Task: estimate the DFT-r2SCAN result for the β-Ga2O3 (-312) twin boundary (remark: a lower structure may exist).
Answer: nearest-neighbour Ga–Ga distance 2.78 Å, minimum Ga–O interatomic distance 1.81 Å and nearest-neighbour O–O distance 2.49 Å